Computed values

Ga2AlAs3 (P3m1), neutral As_Al, 24-atom simulation cell by DFT (PBEsol) → mean outward relaxation of the nearest neighbours around the defect 0.108 Å, maximum atomic displacement in the host lattice 0.127 Å
Ga2AlSb3 (P3m1), neutral V_Ga (site 2 of 2), 24-atom simulation cell by DFT (PBEsol) → mean outward relaxation of the nearest neighbours around the defect -0.332 Å, maximum atomic displacement in the host lattice 0.443 Å
InAl2P2As (P3m1), neutral As vacancy, 24-atom cell by DFT (PBEsol) → mean outward relaxation of the nearest neighbours around the defect -0.220 Å, maximum atomic displacement in the host lattice 0.418 Å
hexagonal Ge2Sb2Te5 (P-3m1), neutral Sb vacancy, 36-atom cell by rVV10 → mean outward relaxation of the nearest neighbours around the defect -0.037 Å, maximum atomic displacement in the host lattice 0.279 Å